Calculated properties

1. O vacancy near the SiO$_{2}$/polar-GaN interfaces, 1.4 Å into the amorphous SiO2 from interface 2, the N face, (000-1), of GaN against SiO2: r²SCAN (remark: one site in one model; one charge is only metastable; includes a wider rearrangement of the stack; the same calculation in HSE06 missed its lab check) ε(+2/+1) − E$_{VBM}$, GaN 3.08 eV
2. an O vacancy near the interface of Al2SiO5 on GaN(0001), 4.8 Å into the amorphous Al2SiO5 from interface 2, the N face, (000-1), of GaN against Al2SiO5, at a site bonded to 3 Al: r²SCAN (remark: one site in one model; one charge is only metastable; includes a wider rearrangement of the stack; not converged with the cell's size; a lower structure may be missing; the same calculation in HSE06 missed its lab check) ε(+2/+1) − E$_{VBM}$, GaN 4.46 eV, ε(+2/0) − E$_{VBM}$, GaN 3.46 eV
3. Fe on Ga's site with added H near the interface of Si3N4 on the polar faces of GaN, 3.2 Å into the GaN from interface 1, the Ga face, (0001), of GaN against Si3N4: HSE (remark: one site in one model; its depth differs with its charge; not checked against measurements) ε(+1/0) − E$_{VBM}$, GaN 1.18 eV